Simulation summary

Within vdW-DF2, monoclinic Cl2 F2 Nb1 in No. 13 (at 4.5 GPa) is found to have a density of states within about 0.2 eV of the Fermi level of 1.123 states/eV per atom.
orthorhombic Cu1 Mo3 in No. 71 (on the lattice of Mo3Ag) was studied in r²SCAN+SOC, where its density of states within about 0.2 eV of the Fermi level equals 0.794 states/eV per atom and its mean Fermi velocity equals 3.951 10⁵ m/s.
Within HSE12, C15 NbCo2 in No. 227 is found to have a density of states within about 0.2 eV of the Fermi level of 0.654 states/eV per atom.
hexagonal Ga1 Mg2 Ru1 in No. 194 was studied in r²SCAN, where its density of states within about 0.2 eV of the Fermi level equals 0.473 states/eV per atom.
Within HSE03, rhombohedral Ba1 Ga1 Ni1 Sr1 in No. 160 (at 2 GPa) is found to have a density of states within about 0.2 eV of the Fermi level of 0.933 states/eV per atom and a mean Fermi velocity of 3.304 10⁵ m/s.
Within optB88-vdW, tetragonal In2 Pd3 Zn1 in No. 123 is found to have a density of states within about 0.2 eV of the Fermi level of 0.379 states/eV per atom.
Within v2-sregTM, L1₂-ordered Pt3Ag (-1.6% uniaxial strain along [001]) (remark: doubtful) is found to have a density of states within about 0.2 eV of the Fermi level of 0.913 states/eV per atom.
Within HSE, tetragonal Cd1 Pb2 Sn1 Te4 in No. 99 (-1.6% biaxial strain in the (110) plane) is found to have a density of states within about 0.2 eV of the Fermi level of 0.047 states/eV per atom, an energy relative to the unstrained cell of 6.423 meV/atom and a mean in-plane stress, positive in tension of -2.068 GPa.
Within r²SCAN, NiCu2 in P-3m1 (+0.75% uniaxial strain along [11-20]) is found to have a density of states within about 0.2 eV of the Fermi level of 0.569 states/eV per atom, a mean Fermi velocity of 4.983 10⁵ m/s, an energy relative to the unstrained cell of 0.442 meV/atom and a uniaxial stress, positive in tension of 1.586 GPa.
hexagonal Pd5 Sr1 in No. 191 was studied in vdW-DF-cx, where its density of states within about 0.2 eV of the Fermi level equals 0.906 states/eV per atom.
Within LDA (VWN), rhombohedral Ni1 Si4 Zr1 in No. 166 is found to have a density of states within about 0.2 eV of the Fermi level of 0.289 states/eV per atom.
Within GGA-PBEsol, MgSn2 in R32 (on the lattice of MgIn2) (remark: doubtful) is found to have a density of states within about 0.2 eV of the Fermi level of 0.470 states/eV per atom, a Drude plasma energy (along c) of 6.671 eV and a resistivity times mean free path, ρλ (along c) of 10.40 10⁻¹⁶ Ω m².
AuCu in Pmma was studied in LDA, where its density of states within about 0.2 eV of the Fermi level equals 0.279 states/eV per atom and its mean Fermi velocity equals 10.43 10⁵ m/s.
Within rev-vdW-DF2, Zn3PdAg in C2/c (at 2.5 GPa) is found to have a density of states within about 0.2 eV of the Fermi level of 0.282 states/eV per atom.
orthorhombic Co1 Nb2 Si2 in No. 71 was studied in HSE, where its density of states within about 0.2 eV of the Fermi level equals 0.436 states/eV per atom, its shear modulus (Hill average) equals 145.4 GPa, its Young's modulus (Hill average) equals 360.2 GPa, its Poisson's ratio (Hill average) equals 0.239, its longitudinal speed of sound in a polycrystal equals 7.663 km/s and its transverse speed of sound in a polycrystal equals 4.488 km/s.
Within BLYP, monoclinic Ag1 Cu2 Ni1 in No. 10 is found to have a density of states within about 0.2 eV of the Fermi level of 0.568 states/eV per atom and a mean Fermi velocity of 4.594 10⁵ m/s.
Within GGA-PBEsol, monoclinic Mo2 Nb1 Si4 Ti1 in No. 6 is found to have a density of states within about 0.2 eV of the Fermi level of 0.562 states/eV per atom, a shear modulus (Hill average) of 107.6 GPa, a Young's modulus (Hill average) of 273.9 GPa, a Poisson's ratio (Hill average) of 0.272, a longitudinal speed of sound in a polycrystal of 7.311 km/s and a transverse speed of sound in a polycrystal of 4.091 km/s.
tetragonal Ni1 Rh1 Sc2 in No. 123 was studied in r²SCAN-L, where its density of states within about 0.2 eV of the Fermi level equals 0.520 states/eV per atom and its mean Fermi velocity equals 4.837 10⁵ m/s.
monoclinic Ge1 Si2 Sn1 in No. 8 was studied in HSE, where its density of states within about 0.2 eV of the Fermi level equals 0.294 states/eV per atom and its mean Fermi velocity equals 9.592 10⁵ m/s.
Within r²SCAN, orthorhombic C1 N1 Ti3 W1 in No. 38 is found to have a density of states within about 0.2 eV of the Fermi level of 0.496 states/eV per atom.
tetragonal Hf2 Nb1 Si1 in No. 123 was studied in MS-B86bl, where its density of states within about 0.2 eV of the Fermi level equals 0.725 states/eV per atom and its mean Fermi velocity equals 3.625 10⁵ m/s.
Ni2CuMg3 in P-3m1 was studied in mBEEF, where its density of states within about 0.2 eV of the Fermi level equals 0.470 states/eV per atom.
Within rSCAN, tetragonal Ba1 Ga2 Ni1 Rh1 in No. 119 is found to have a density of states within about 0.2 eV of the Fermi level of 0.370 states/eV per atom.
Within HSE, RhSn2 in I4/mcm (+2% biaxial strain in the (001) plane) is found to have a density of states within about 0.2 eV of the Fermi level of 0.288 states/eV per atom and a mean in-plane stress, positive in tension of 4.862 GPa.